Calculated properties

## aminated (001)-oriented monoclinic HfO₂ with surface densities of 3.8 nm⁻² for bridging NH₂ and 3.8 nm⁻² for bridging OH, N atom (bonded to 2 H and N; accepting an H bond from N, donating an H bond to O) of intact adsorbed N2H4, coverage 0.95 per nm²
r²SCAN ΔSCF on r²SCAN+rVV10 geometries results
remark: its lab check passed, but had no case like this; the surface is metastable, as it has a lower form
N 1s core ionization energy (relative to the vacuum level of the surface with no adsorbate, calibrated using one experimental peak): 405.01 eV

## intermediate species in the vapor-phase ligand exchange of TiBr₄ with TiCl₄ producing TiBr₃Cl and TiBrCl₃, singlet, with both the old and the new bonds
PW6B95-D3(BJ)//ωB97X-D3(BJ) results
remark: not checked against measurements
relative enthalpy at 298 K (vs. separated reactants): 14.8 kJ mol⁻¹

## amorphous-phase ZnSnO₃, reaction Zn-O + NH3 → Zn-NH2 + H-O of one molecule with one Zn-O bond, at one 2.09 Å bond picked as typical, with the attacked Zn bonded to 4 O, and the leaving O to 2 Sn and 1 Zn at angles of 95° and 140° to the bond
PBE0-D3(BJ) on r²SCAN+rVV10 geometries results
remark: barely checked against measurements; a learned potential made the glass; other bonds change too; probably about 0.2 eV too low, to judge by coupled cluster on molecules; the search is unsure in glasses with a metal
barrier height ΔE‡ relative to the infinitely separated molecule and glass: 2.20 eV
energy barrier relative to the most stable pre-reaction complex at the bond: 0.82 eV

## the reaction H2* → 2 H* on Ru(0001) precovered with 2.9 PF3 per nm², 1.02 nm² cell
harmonic transition-state theory on rev-vdW-DF2 results
remark: this method missed its lab check on clean surfaces' barriers
common logarithm of the rate constant of the back reaction in s⁻¹ per site, at 300 °C and unit coverages: 8.1
log10 of the reactive uptake coefficient at 300 °C, excluding site blocking by the layer: 0.0

## reaction SiH3CH3* → SiH2CH3* + H* on Si-terminated tetragonal MoSi2(112) precovered with 3.6 (Cp) per nm², 1.65 nm² cell
harmonic transition-state theory on RPBE//rev-vdW-DF2 results
remark: the layer rearranges into a higher form than its reference, and a lower one may exist; the search may have missed a lower arrangement of the layer
common logarithm of the rate constant of the back reaction in s⁻¹ per site, at 300 °C and unit coverages: 4.3
log10 of the reactive uptake coefficient at 300 °C, excluding site blocking by the layer: -20.1

## Ge dangling bond (backed by two Ge and one Si) with B in place of the Ge near the interface of SiO2 on relaxed Si0.25Ge0.75(001), 0.5 Å into the Si0.25Ge0.75 from interface 2
r2SCAN results
remark: one site in one model; shallow levels aren't counted
equilibrium charge state with E_F = E_VBM of Si₀.₂₅Ge₀.₇₅: 0.00 e
stable charge state at the CBM of Si₀.₂₅Ge₀.₇₅: -1 e

## low quartz (SiO₂), S_O–N_O, in its lowest form at each charge
r2SCAN results
remark: not checked against measurements
relaxation volume (charge state +1, electron reservoir at the VBM): -2.1 Å³
defect relaxation volume in charge state +1 at E_F = E_CBM: 12.8 Å³
linear strain dependence of the formation energy under in-plane biaxial tension on (001), defect charge +1, Fermi level pinned at the valence band edge: 55 meV/%
strain derivative of the defect formation energy for uniaxial stress along [100] (tensile strain positive), charge state +1, E_F at the VBM, minimum over defect orientations: -21 meV/%
strain coefficient of the formation energy (tension positive) for uniaxial loading along [100] with free lateral relaxation, most positive over orientations, charge +1, Fermi level at E_V: 54 meV/%

## wurtzite AlN (space group P6₃mc), Ti_Al–Si_Al, charge 0, C1 symmetry
r2SCAN results
mean separation of the defect's silicon atom from 3 neighbouring nitrogen atoms: 1.760 Å
total spin magnetic moment: 2 μB

## bare β-Ga2O3(010), ordered monolayer of the carboxylic acid C19H38O2 (R-COOH → RCOO* + H*, R = octadecyl, H* on a surface anion), 1.46 molecules per nm², 1 per cell
BEEF-vdW on rev-vdW-DF2 geometries results
remark: this kind of calculation missed its lab check; such changes were mostly too negative
ΔWF upon coating (vacuum-level offset, band bending not included): -1.26 eV

## amorphous oxide with a metal composition of In:Ga:Zn = 2:1:1, Zn atom (bonded to 3 O; to 4 O without the defect; 2.38 Å from the defect) at an O vacancy (charge 0; the missing O was bonded to 1 In, 2 Ga and 1 Zn; nearest metals Ga at 1.6 Å, Ga at 1.6 Å, In at 2.2 Å, Zn at 2.4 Å and In at 3.7 Å)
r2SCAN results
remark: not checked against measurements; a learned potential made the glass; with the core hole its sign may differ
initial-state contribution to the Zn 1s binding energy shift from the average over Zn atoms in the defect-free film: 0.78 eV
initial-state Zn 1s core-level binding energy shift relative to the same atom in the defect-free structure: 0.45 eV

## 4H-SiC, V_Si–S_C, on the hexagonal site of Si and the quasi-cubic site of C, net spin 1 μB at charge +1 and 2 μB at charge 0
HISS results
remark: the spin is unsure; may be a broken-symmetry spin state; such values missed their lab check
emission linewidth at 0 K for electron capture by the +1 charge state: 0.31 eV
FWHM at 0 K of the luminescence from hole capture by a centre of charge 0: 0.44 eV

## amorphous oxide with a metal composition of In:Ga:Zn = 1:2:1, O atom (neighbours Ga at 1.85 Å (which has 4 O), In at 2.12 Å (5 O), In at 2.12 Å (4 O); 3.14 Å from the defect) at an O vacancy holding one H (charge +1; as H on metal; the missing O was bonded to 2 In and 1 Ga; nearest metals Ga at 1.9 Å, In at 2.3 Å, In at 2.3 Å, Zn at 3.0 Å and In at 3.7 Å)
r2SCAN results
remark: not checked against measurements; a learned potential made the glass; without the cell's charged background, about 0.2 eV higher per unit of positive charge; with the core hole its sign may differ
initial-state contribution to the O 1s binding energy shift from the average over O atoms in the defect-free film: 0.17 eV
initial-state O 1s core-level binding energy shift relative to the same atom in the defect-free structure: 0.32 eV

## rutile SnO₂, point defect Cd_Sn, charge -1, spin 1/2, about C2h symmetry, nucleus: Sn with 6 O at 2.04 to 2.07 Å, 2.04 Å from the atom with the most spin, mean of 2 alike
HSE06 results
remark: the isotropic part lacks core polarization
A(¹¹⁹Sn) principal value (smallest in magnitude): 144 MHz
A(¹¹⁹Sn) principal value (middle in magnitude): 151 MHz
largest-magnitude principal value of the ¹¹⁹Sn hyperfine tensor: 152 MHz

## Cu substituting for Si at the Σ3 (112)[1-10] symmetric tilt grain boundary in fluorite CoSi2, one solute atom per 1.04 nm²
r2SCAN results
remark: not checked against measurements
min E_seg vs. substitutional solute in bulk CoSi₂ (E_seg < 0: segregation favored): -1.20 eV

## amorphous In-Ga-Zn oxide (In:Ga:Zn = 1:4:1), Ga atom (bonded to 6 O; to 5 O without the defect; 2.50 Å from the defect) at interstitial H (charge -1; as a hydroxyl; nearest metals In at 2.4 Å, Ga at 2.5 Å, Ga at 2.7 Å, In at 2.8 Å and In at 2.8 Å)
r2SCAN results
remark: such values missed their lab check; a learned potential made the glass; metals trap two of the electrons, and in HSE06 such forms are almost never as stable as charge +1; includes a lasting rearrangement of the glass
nuclear quadrupole coupling constant C_Q of ⁷¹Ga: 12.1 MHz
EFG asymmetry parameter η: 0.51

## W (space group Im-3m), point defect Arᵢ, most stable site, Ar next to 4 W, Ar taken from Ar gas
r²SCAN+rVV10 on rescaled r²SCAN geometries results
remark: not checked against measurements; the small cell strains the interstitial, raising its energy
energy of solution ΔE_sol (ZPE not included): 15.33 eV
dissolution energy with r2SCAN zero-point correction: 15.41 eV

## O vacancy near the interface of orthorhombic Hf₀.₅Zr₀.₅O₂(100) on amorphous Al₂O₃, 5.8 Å into the orthorhombic Hf0.5Zr0.5O2 from interface 2, at a site bonded to 2 Hf + 1 Zr
HSE06 results
remark: one site in one model; this method missed its lab check
isotropic Zr-91 hyperfine coupling constant of the atom with the largest spin density, charge state +1: -82.1 MHz

## amorphous-phase ZrO₂, reaction Zr-O + H2S → Zr-SH + H-O of one molecule with one Zr-O bond, at one 2.23 Å bond picked for a low transition state, with the attacked Zr bonded to 6 O, and the leaving O to 4 Zr at angles of 96°, 100° and 121° to the bond, at the transition state
r²SCAN+rVV10 results
remark: a learned potential made the glass; other bonds change too; the attacked bond doesn't fully break
Bader effective charge of the Zr being attacked: 2.60 e
Bader charge on the leaving O atom: -1.33 e
QTAIM charge of the molecule's S atom: -0.40 e
Bader charge q(H) of the transferred atom: 0.28 e

## gaseous PH2(NCO), name: (isocyanato)phosphine
binary-encounter-Bethe (BEB) theory on Hartree-Fock orbitals with an ωB97M-V threshold results
remark: this method missed its lab check
peak total electron-impact ionisation cross-section: 7.91 Å²

## P42/nmc-phase Hf₀.₅Zr₀.₅O₂ whose cation sites are 3.12% Be and whose O sites are 1.56% vacant, the vacancies compensating the dopant, clamped to the polar phase's (001) plane at -2% biaxial strain, in its own lowest orientation, one quasi-random Zr16Hf15BeO63 cell
LDA results
remark: the same calculation in r2SCAN+rVV10 missed its lab check
energy above the polar Pca2_1 film: -5.3 meV per formula unit

## unmodified iridium (111), ordered monolayer of the phosphonic acid C6H2F5O3P (R-PO(OH)2 → RPO3H* + ½ H2, R = pentafluorophenyl), 2.62 molecules per nm², 1 per cell
optB88-vdW on rev-vdW-DF2 geometries results
remark: not checked against measurements; a thicker slab probably binds a little more strongly
reaction energy per molecule relative to the uncoated surface and gas-phase molecules (negative = favorable): -1.68 eV

## the reaction MoO2Br2* → MoOBr2* + O* on Mo(321) precovered with 5.4 Si per nm², 1.11 nm² cell
rev-vdW-DF2 results
d(Mo–O) at the transition state for the bond being cleaved: 2.59 Å
magnitude of the imaginary vibrational wavenumber at the saddle point, slab kept rigid: 61 cm^-1
net Bader charge on the adsorbate in the activated complex: -3.13 e
zero-point energy contribution to the forward activation barrier: -0.01 eV

## InP (space group F-43m), S substituting for P at the In core of the full 60° dislocation, Burgers vector 1/2⟨110⟩, line along ⟨110⟩, glide plane (111), core structure: glide set, with a 5/7 ring and a single period, one defect per 16.7 Å of line
HSE06 on r²SCAN geometries results
remark: not checked against measurements
most stable charge state at the dislocation core with the Fermi level at mid-gap: 1 e
equilibrium charge state q in the bulk for E_F = E_VBM + E_g/2: 1 e

## diamond(111), with one H on each top C atom, after adsorbing 6.8 HF per nm², 0.88 nm² cell
r²SCAN+rVV10 results
remark: a rebuilt layer, which a real surface needn't reach; this method missed its lab check on level shifts
vacuum level shift relative to the unmodified surface, referenced to the electrostatic potential deep in the slab: 0.94 eV

## surface reaction Ta(CH₃O)₅(NH)* → Ta(CH₃O)₅* + NH* on the N termination of ε-phase TaN(10-11)
harmonic transition-state theory on rev-vdW-DF2 results
remark: this method missed its lab check on barriers; a much lower path may exist
log10 k_fwd (s⁻¹) at 200 °C: -5.2
log10 k_fwd (s⁻¹) at 300 °C: -1.8
log10 k_fwd (s⁻¹) at 400 °C: 0.6
common logarithm of the rate constant of the back reaction in s⁻¹ per site, at 300 °C and unit coverages: -11.1

## Zr impurity in the (111) Σ7 twist grain boundary of FCC Cu, one solute atom per 1.16 nm²
PBEsol results
remark: the same calculation in r2SCAN missed its lab check
solute segregation energy to the lowest-energy site from a substitutional site in bulk Cu (negative if bound): -0.56 eV

## amorphous oxide with a metal composition of In:Ga:Zn = 2:1:2, H atom (neighbours Ga at 1.61 Å (which has 3 O), Zn at 1.86 Å (3 O); nearest O at 2.65 and 2.72 Å) at an O vacancy holding one H (charge 0; as H on metal; the missing O was bonded to 2 Ga and 1 Zn; nearest metals Ga at 1.7 Å, Zn at 1.9 Å, Ga at 2.3 Å, Zn at 3.0 Å and In at 3.4 Å)
r2SCAN results
remark: a learned potential made the glass; it may ionize in a larger cell; this form is never the stable one in HSE06
s-orbital spin population in the atom's PAW sphere: 0.019 electrons

## RhAl (space group Pm-3m), Ta diffusion by exchange with a vacancy, on Rh's site, paired with a vacancy of Rh
r2SCAN results
Q_Bader(Ta), lowest-energy state: -0.62 e
magnetic moment of the tantalum atom in the minimum-energy configuration: 1.08 μB
relaxation volume Ω_rel of the lowest-energy state: 3.2 Å³
shortest Ta-Al distance in the lowest-energy state: 2.66 Å
shortest Ta-Rh distance in the lowest-energy state: 2.97 Å

## (01-12)-oriented InF₃ surface, ligand transfer F* + Si(CH3)3(NMe2) → NMe2* + SiF(CH3)3, which hands NMe2 to a top In atom (originally bonded to 6 F), 1.17 nm² cell
rev-vdW-DF2//r²SCAN+rVV10 results
remark: not checked against measurements; includes a rearrangement after desorption
product desorption energy: -0.14 eV

## cubic GaSb, point defect Na_Ga, charge -2, Na relaxed off the site, like an interstitial beside a vacancy, no free-carrier scattering, 1e20 defects/cm³
r²SCAN + T-matrix and Boltzmann transport results
remark: this method missed its lab check on dopants that give free carriers; the defect's scattering is probably a little low
average phonon-defect scattering rate at 0.5 THz: 0.37 ns⁻¹
average phonon-defect scattering rate at 1 THz: 12 ns⁻¹
average phonon-defect scattering rate at 1.5 THz: 94 ns⁻¹
average phonon-defect scattering rate at 2 THz: 100 ns⁻¹
average phonon-defect scattering rate at 3 THz: 73 ns⁻¹

## gaseous PH2(iPr), name: isopropylphosphine
binary-encounter-Bethe (BEB) theory on G0W0 levels//ωB97X-D3(BJ) results
remark: this method missed its lab check
peak total electron-impact ionisation cross-section: 13.5 Å²

## clean (100) surface of germanium with p(2×2) ordering of buckled dimers, surface Ge atom (bonded to 4 Ge, and to Al of the adsorbate; 1.8 Å below the adsorbate-free surface's top heavy atom) beside the adsorbed product of the step AlMe2(OiPr) → AlMe(OiPr)* + Me*, coverage 0.78 per nm²
r²SCAN ΔSCF on r²SCAN+rVV10 geometries results
remark: its lab check passed, but had no case like this; a 3p hole stands in for the 3d one; the product may have lower forms
Ge 3d5/2 core ionization energy (relative to the vacuum level of the surface with no adsorbate, calibrated using one experimental peak): 33.73 eV
ΔE_B(Ge 3d5/2) relative to the substrate line: -0.07 eV
Ge 3d5/2 CLS in the initial-state approximation, relative to the substrate peak: -0.08 eV
ΔBE_final(Ge 3d5/2) vs. substrate peak: 0.01 eV